## CaPd4Zn2 (space group Fmmm)
DFT (r2SCAN) results
CIELAB lightness L*: 81
colour parameter a*: -2
colour coordinate b*: 4
C* (CIELAB color): 5